DFT results

| Formula | Space group | Theory | Net magnetic moment [μB per atom] |
|---|---|---|---|
| SrYSc2GaSiS2 | Pmmn | r2SCAN meta-GGA | 0.00 |